DFT results

Zr3AlC2 MAX phase, Se at the C position (Se(C)), substitution level 1/12 / DFT (LDA) / N(E) within ~0.4 eV of EF 0.333 states/eV per atom